Simulation summary

Task: estimate the r2SCAN result for a neutral H interstitial in Ca6S5 (C2/m) (33-atom cell).
Answer: theoretical largest energy gap near the Fermi level 2.426 eV and theoretical occupied-unoccupied gap 0.000 eV

Task: estimate the HSE06 result for the neutral gallium vacancy (site 2 of 3) in Ga2AlP3 (P-4m2, no. 115) (48-atom supercell) (remark: doubtful: the moment doesn't fit the electron count, so bands are partly filled on this k-mesh).
Answer: theoretical largest energy gap near the Fermi level 1.355 eV, theoretical occupied-unoccupied gap 0.000 eV, net magnetic moment of the simulation cell (spin only) 0.750 μ_B and largest on-site spin moment 0.086 μ_B

Q: What does r2SCAN+D3(BJ) give for Si substituting for Ga (site 2 of 5) in In3Ga5P8 (Cm) (1 in 15) (remark: doubtful: the moment doesn't fit the electron count, so bands are partly filled on this k-mesh)?
A: The theoretical largest energy gap near the Fermi level is 0.623 eV and the theoretical occupied-unoccupied gap is 0.000 eV.

Q: What does revPBE0 give for antimony at the nitrogen position (site 2 of 2) in phenacite-type Ge3N4 (1 of 16 replaced)?
A: The theoretical largest energy gap near the Fermi level is 1.181 eV.